Simulation summary

Crystal & Space group & Functional & Result \\
\hline
Cs2TlBiF6 & I4/m & r2SCAN meta-GGA & mass density 5.72 g/cm³; decomposition energy ΔE$_d$ (compound minus competing phases) 13 meV atom⁻¹; cohesive energy of the solid 3.72 eV atom⁻¹ \\
TlBiF4 & R-3m & r2SCAN meta-GGA & E$_{form}$ -2.35 eV atom⁻¹ \\